DFT results

crystal; symmetry; system; method; remark; result; observed
hexagonal Ag3Cd; #194; -; DFT (PBEsol); -; formation energy -0.06 eV atom⁻¹; -
tetragonal GeSi5N8; #82; neutral H at an interstitial site, 56-atom cell; PBEsol+D3; -; "calculated widest gap in the density of states around E_F 3.132 eV; calculated E_gap (HOMO-LUMO) 0.000 eV"; -
WCu; Cmme; -; EAM (force field); doubtful: it relaxed to a cell whose proportions differ from the given one's by over 8%; average volume per atom 15.0 Å³/atom; -
Ge2STe; Cm; P substituting for S, under -2% of biaxial strain in the (100) plane ({0001} on the underlying hexagonal axes), 1 in 9; DFT-LDA; -; "calculated E_gap (HOMO-LUMO) 0.000 eV; calculated widest gap in the density of states around E_F 0.209 eV"; -
orthorhombic sodium metatantalate; #62; -; DFT (PBE); -; "unit-cell parameter a 5.584 Å; unit-cell parameter b 7.861 Å; c lattice constant 5.528 Å; volumetric mass density 6.896 g/cm³; average nearest-neighbor distance 2.086 Å; smallest interatomic separation 1.997 Å"; a = 3.88 Å (perovskite, slightly distorted cubic, 298 K, pseudocubic cell, on the paper's own axes), density 7.119 g/cm³ (perovskite type, X-ray cell volume)
(11-20) trigonal SrGeMoO6 surface; #149; 10.3 Å film; HSE06@PBE; -; calculated min. direct gap 4.144 eV; -
trigonal Pb3Ge2Si; #156; neutral Ge antisite on the Pb site (next to 1 Ge and 3 Si), 24-atom cell, from the pure elements; PET-OMAD-S (machine-learned potential); -; defect formation energy -0.33 eV; -
monoclinic In4PAsSb2; #8; Si dopant on a Sb site (site 2 of 2), under +3% of biaxial strain in the (001) plane (on the ordered crystal's own axes), 12.5% Si; DFT (PBEsol); -; "unit-cell parameter a 15.15 Å; unit-cell parameter b 4.552 Å; c lattice constant 7.369 Å; mean dopant–neighbour distance over the 4 closest atoms 2.595 Å; relative variation of the volume per atom -1.630 %"; -
Ta2AsP; Imm2; -; SevenNet-l3i5 (machine-learned potential); -; bulk modulus B_0 185 GPa; -
trigonal Sr2H3I; #164; Te dopant on an I site, 1 in 4; RPBE; doubtful; "total spin magnetic moment of the cell 0.333 μ_B; maximum local spin moment 0.015 μ_B"; -
(010) monoclinic In4GaP4As surface; #8; 6.2 Å film; DFT (PBEsol); -; surface energy σ 0.72 J m-2; -
(100) tetragonal RbMnTe2 surface; #119; 8.6 Å film; DFT (PBEsol); -; calculated band gap 0.00 eV; -
(10-10) hexagonal Ta2NbN3 surface; #189; 17.7 Å film; DFT (PBE); -; "average nearest-neighbor distance 2.192 Å; slab thickness between the outermost nuclei 16.06 Å; smallest interatomic separation 2.046 Å"; -
(11-20) hexagonal PbFCl surface; #194; 8.5 Å film; DFT (PBE); -; CBM depth below vacuum 3.00 eV; -
antifluorite dipotassium sulfide; -; -; DFT (PBEsol); -; calculated band gap 2.28 eV; -
cubic Cu8O2SeS; #216; -; SevenNet-l3i5 (machine-learned potential); doubtful: the cell and its end members may not have kept one structure; mixing enthalpy with respect to P-43m Cu4OS and P-43m Cu4OSe 8.899 meV atom⁻¹; -
Ti2Nb2C3N; I4/mmm; -; PET-MAD-S 1.6 (machine-learned potential); -; bulk modulus B_0 255 GPa; -
trigonal Cd2HgZnS4; #156; As dopant on a S site (next to 3 Cd and 1 Hg), 6.25% As; hybrid DFT (HSE06); -; calculated E_gap (HOMO-LUMO) 0.000 eV; -
MgZn3Ge2Si2N8; P1; -; DFT (PBEsol); doubtful; hole effective mass (harmonic mean over directions) 0.765 m₀; -
(11-20) trigonal AuNiSb2 surface; #164; 6.3 Å film; DFT (PBE); doubtful; near-Fermi-level density of states (DOS, window half-width ≈ 0.2 eV) 0.626 states/eV per atom; -
InGaAl2Se6; R3; neutral H interstitial, 30-atom cell, from the pure elements; MS2; doubtful: it includes the strain energy of another functional's geometry; defect formation energy 1.36 eV; -
HfZr4Se10; R-3m; (10-11) surface, 8.5 Å film; DFT (PBEsol); -; VBM depth below vacuum 5.53 eV; -
(010) monoclinic AgCuGeSe3 surface; #8; 4.1 Å film; MACE-MPA-0 (machine-learned potential); -; surface energy σ 0.19 J m-2; -
rhombohedral Ta3MoS6; #146; W dopant on a Ta site (site 1 of 3), 8.33% W; SCAN; -; near-Fermi-level density of states (DOS, window half-width ≈ 0.4 eV) 0.497 states/eV per atom; -